Simulation summary

r²SCAN+rVV10 gives MoO2Cl2 adsorbed on a full inhibitor layer of bis(dimethylamino)dimethylsilane (bound by SiMe2(NMe2)2 → SiC4H12N* + C2H6N*; 1.1 per nm²) on clean TiN(100) surface (1.78 nm² cell) a d_min(Mo_molecule–N_surface) of 2.18 Å, a d_min(O_molecule–Ti_surface) of 1.88 Å, a Mo height of the precursor above the pristine layer's top heavy atom of -0.9 Å and a net Bader charge of the adsorbed molecule of -1.57 e.